Calculated properties

formula  symmetry  method  volume [Å^3/atom]
RbCeRuH6  F-43m  r2SCAN  12